HSE06 predicts that a (101)-oriented surface of LiSi₂B (P4₂/nmc) (Li-terminated, with 2 Si beneath, from the bulk band edges) has a valence band maximum below the vacuum level of 4.15 eV.
HSE06 gives a (10-11)-oriented surface of Co₂Sn₃Te₃ (R-3) (terminated by half a plane of Sn₂Te₂, with SnTe₂ beneath, from the bulk band edges) a valence band maximum below the vacuum level of 5.08 eV.
r²SCAN gives the (10-10) surface of SrBi2O6 (P63/mcm) (ending in half a plane of SrO2 over Bi, from the bulk band edges) a valence band maximum below the vacuum level of 7.54 eV.
HSE06 gives a (001)-oriented surface of CsTa(PO₄)₂ (C2/m) (terminated by half a plane of Cs, with O beneath, from the bulk band edges) a valence band maximum below the vacuum level of 6.67 eV.
r2SCAN+U gives a (001)-oriented surface of monoclinic double perovskite Sr₂CoWO₆ (O-terminated, with 2 Sr beneath, from the bulk band edges) a valence band maximum below the vacuum level of 3.84 eV.
r²SCAN predicts that a (100)-oriented surface of full-Heusler Fe₂CrSi (terminated by 2 Fe, with CrSi beneath, from the bulk band edges) has a valence band maximum below the vacuum level of 4.43 eV.
HSE06 predicts that the (110) surface of ThNiSn (F-43m) (ending in ThNiSn over ThNiSn, from the bulk band edges) has a valence band maximum below the vacuum level of 3.90 eV.
HSE06 gives a (001)-oriented surface of Ba₃Sb₄O (P2₁/c) (Ba-terminated, with Ba and Sb beneath, from the bulk band edges) a valence band maximum below the vacuum level of 2.71 eV.